compound  system  functional  remark  result
amorphous Si3N4 with 4.3 NH2 and 4.3 NH per nm²  N atom (in a molecule with no bond to the surface; bonded to 2 C and Si; accepting an H bond from N) of intact adsorbed SiMe3(NMe2), coverage 0.86 per nm²  r²SCAN on r²SCAN+rVV10 geometries  one small patch, and a learned potential made the glass; the surface is metastable, as it has a lower form  ground-state q_Bader(N) -1.52 e; q_Bader(N) with the core hole (hole charge included) -1.32 e; change in adsorbate Bader electron population from the ground state to the core-hole state (overestimates electron transfer) 0.07
bare Rh(111) slab  N atom (in a molecule with no bond to the surface; bonded to 2 C and Si) of intact adsorbed SiH3(NiPr2), coverage 1.01 × 10¹⁴ cm⁻²  r²SCAN on r²SCAN+rVV10 geometries  at best metastable, as a reacted form is lower; the hole is probably overscreened in this small cell  q_Bader(N) with the core hole (hole charge included) -1.35 e; change in adsorbate Bader electron population from the ground state to the core-hole state (overestimates electron transfer) 0.33